DFT results

LDA (VWN) gives GaZn2AlNi3 (space group C2/m, #12) (remark: doubtful: it includes the strain energy of another functional's geometry) an alloy formation enthalpy from the R-3m parent compounds Ni3Zn3Ga and Ni3Al3Ga of 5.284 meV/atom.